Simulation summary

| formula | case | theory | remark | ⁷¹Ga quadrupole coupling constant (C_Q) [MHz] | asymmetry ηQ of the quadrupole coupling tensor |
|---|---|---|---|---|---|
| amorphous In-Ga oxide (In:Ga = 1:5) | Ga atom (bonded to 4 O; 3.34 Å from the defect) at interstitial H (charge -1; as a hydroxyl; nearest metals Ga at 2.3 Å, Ga at 2.5 Å, Ga at 2.6 Å, Ga at 2.7 Å and Ga at 2.7 Å) | r2SCAN | such values missed their lab check; a learned potential made the glass; metals trap two of the electrons, and in HSE06 such forms are almost never as stable as charge +1; includes a lasting rearrangement of the glass | 16.9 | 0.66 |